Simulation summary

| crystal | space group | system | method | remark | result |
|---|---|---|---|---|---|
| SrOBr | C2/m | at 1.5 GPa | rVV10 | - | lowest zone-center optical phonon frequency (negative if imaginary) 64.43 1/cm |
| B1 YN | - | (001)-plane biaxial strain: +0.5% | vdW-DF | - | energy relative to the unstrained structure 0.756 meV atom⁻¹; direction-averaged in-plane stress σip (positive for tension) 1.511 GPa |
| AlTaO4 | F-43m | on the lattice of GaTaO4 | HSE06 | - | calculated lowest direct bandgap 6.364 eV |
| MnZrF6 | R-3 | - | PBEsol | - | net spin moment 0.62 μB per atom |
| MgAg2SnSe4 | I-42m | (100)-plane biaxial strain: +0.5% | HSE06 | - | lowest zone-center optical phonon frequency (negative if imaginary) 38.23 1/cm |
| MgSe | Cm | - | r²SCAN | - | static εr 6.7 |
| Pt6InGe | P4/mmm | - | SevenNet-0 (machine-learned potential) | - | single-crystal elastic constant C44 44.97 GPa; Poisson's ratio νH in the Hill approximation 0.427; polycrystalline longitudinal sound velocity 3.886 km/s; transverse sound velocity vt of the polycrystalline aggregate 1.388 km/s; Debye temperature derived from elastic moduli 186.2 K |
| YInSe2 | R-3m | - | PBEsol | - | K0 43 GPa |
| In3GaP2As2 | Amm2 | +3.38% shear deformation between [100] and [010] | r²SCAN | - | lowest zone-center optical phonon frequency (negative if imaginary) 47.00 1/cm |
| NaAcSbH | P-6m2 | +2% [0001] uniaxial strain | DSH+SOC | - | calculated lowest direct bandgap 1.471 eV |
| MgZn3O4 | R-3m | - | PET-OMat-S (machine-learned potential) | - | volume per atom 10.1 A^3/atom |
| Au2AgSn | P4/mmm | - | RPA@r2SCAN | - | formation enthalpy -0.04 eV atom⁻¹ |
| Zn3Cd2In2S8 | F222 | - | r²SCAN | - | mean nearest-neighbour (NN) distance of cadmium for a coordination number of 4 2.530 Å |
| LaNiSi2 | R-3m | - | r²SCAN | without LO-TO splitting | ω_max(Γ) 329 1/cm |
| SrPd2Ga3 | P6/mmm | - | HSEsol | - | calculated Eg 0.00 eV |
| Sr2Bi2O7 | Imma | (010)-plane biaxial strain: -1% | HSE06 | - | calculated Eg 1.81 eV |
| AlIn3O4 | Amm2 | - | PBEsol | doubtful | static εr 10.5 |
| Li2TeSeO6F2 | Cm | - | r2SCAN+D4 | - | formation enthalpy -1.41 eV atom⁻¹ |
| PbCdSn2Se4 | P2/m | - | LAK | - | calculated Eg 0.00 eV |
| Al2TeSe4 | I4/m | (001)-plane biaxial strain: +1% | LDA | - | energy relative to the unstrained structure 0.608 meV atom⁻¹; direction-averaged in-plane stress σip (positive for tension) 0.503 GPa |
| SrPdF6 | Fm-3m | - | r2SCAN+D3(BJ) | doubtful | effective mass of electrons 1.74 mₑ |
| MgTiCu2Ga2 | P-3m1 | - | r²SCAN | - | volume per atom 15.1 A^3/atom |
| Ti2NbMg | P4/mmm | - | WC | - | volume per atom 18.1 A^3/atom |
| SrYAuS3 | Cmcm | - | MACE-MPA-0 (machine-learned potential) | without LO-TO splitting | ω_max(Γ) 295 1/cm |
| Sc2PBi | P6_3/mmc | at 0.5 GPa | MACE-MPA-0 (machine-learned potential) | - | lowest zone-center optical phonon frequency (negative if imaginary) 55.63 1/cm |
| ScCu2GaO4 | P-3m1 | at 8 GPa | r²SCAN | - | volume per atom 11.3 A^3/atom |
| Nb4VN5 | Amm2 | - | HISS | - | density of states N(E) averaged over approximately EF ± 0.2 eV 0.029 states/eV per atom |
| NbCu2 | Immm | cell parameters taken from NbPd2 | r²SCAN | - | lowest zone-center optical phonon frequency (negative if imaginary) 113.3 1/cm |
| AlBP2 | Pmn2_1 | [100] axis strained by +2.25%, remaining dimensions unchanged | PBEsol | - | energy relative to the unstrained structure 5.038 meV atom⁻¹; uniaxial stress σ (positive in tension) 4.580 GPa |
| PdTa2S4Se2 | C2/m | - | rVV10 | - | formation enthalpy -0.85 eV atom⁻¹ |
| tetragonal zircon BiVO4 | I41/amd | +0.75% biaxial strain in the (001) plane | HISS | - | calculated Eg 4.46 eV |
| NaTlS5 | Cm | - | PBEsol | - | Debye temperature derived from elastic moduli 179.4 K |